DFT results

r2SCAN+rVV10 gives CuMnCl4 [P21/c] a ΔH_f of -1.2 eV/atom.
DFT (r2SCAN) predicts that LiTiReO6 [P312] has a ΔH_f of -2.3 eV/atom.
DFT (r2SCAN) predicts that Ag₂AuIn₄Sn₂ intermetallic [I4/mmm] has a ΔH_f of -0.1 eV/atom.
r2SCAN+rVV10 predicts that GdI₃ (gadolinium iodide) [R3̄] has a ΔH_f of -1.6 eV/atom. Experiment gives it a formation enthalpy of -594.1 kJ/mol, or -1.539 eV/atom (298.15 K).
r2SCAN+rVV10 predicts that MnNi6GeTe [Cmcm] has a ΔH_f of -0.2 eV/atom.
DFT (PBE) predicts that LiLa₄B₃N₆ [Im3̄m] has a ΔH_f of -1.0 eV/atom.
r2SCAN+rVV10 gives Ni2Te [Cmcm] a ΔH_f of -0.1 eV/atom.
r2SCAN+D4 gives C₆O₂N₄S₂ [P1̄] a ΔH_f of 0.0 eV/atom.
r2SCAN+U gives NaTl₂MoF₆ (sodium thallium molybdenum fluoride) [Fm3̄m] a ΔH_f of -2.6 eV/atom.
r2SCAN+rVV10 predicts that Ba2VWO6 [Fm-3m] has a ΔH_f of -3.0 eV/atom.
DFT (r2SCAN) predicts that PbBiO₂F [P2₁/m] has a ΔH_f of -1.7 eV/atom.
DFT (r2SCAN) gives Na₂MnTeO₆ [P3̄1c] a ΔH_f of -1.8 eV/atom.
r2SCAN+U predicts that NiMnTeO6 [P312] has a ΔH_f of -1.4 eV/atom.
DFT (PBEsol) predicts that YHfSbO₆ [P1̄] has a ΔH_f of -2.8 eV/atom.
r2SCAN+rVV10 gives RbZn₄As₃ (rubidium zinc arsenide) [P6₃/mmc] a ΔH_f of -0.4 eV/atom.
r2SCAN+U predicts that VO (vanadium oxide) [P3m1] has a ΔH_f of -2.0 eV/atom. When VO (face-centred cubic, Fm-3m) is measured, the formation enthalpy is -2.238 eV/atom (298 K).
r2SCAN+U predicts that Mg₃Fe₂O₅ (magnesium iron oxide) [Cm] has a ΔH_f of -2.4 eV/atom.
r2SCAN+U gives FeOF [P4₂/m] a ΔH_f of -2.1 eV/atom.
DFT (r2SCAN) predicts that BeMoN₂ (beryllium molybdenum nitride) [Pnnm] has a ΔH_f of -0.9 eV/atom.
DFT (PBE) predicts that Fe2Cr5S8 [P-3m1] has a ΔH_f of -0.6 eV/atom.
DFT (r2SCAN) predicts that Lu₂TaO₄(AsO₄) [I4̄m2] has a ΔH_f of -3.0 eV/atom.
r2SCAN+rVV10 predicts that PdPt₂I₆ (palladium platinum iodide) [Pnnm] has a ΔH_f of -0.2 eV/atom.
r2SCAN+rVV10 gives AgScSe₂ (silver scandium selenide) [C2] a ΔH_f of -1.3 eV/atom.
DFT (r2SCAN) gives zinc blende GaSb a ΔH_f of -0.2 eV/atom. Experimentally, it has a formation enthalpy of -43.9 kJ/mol, or -0.227 eV/atom (zincblende, 300 K).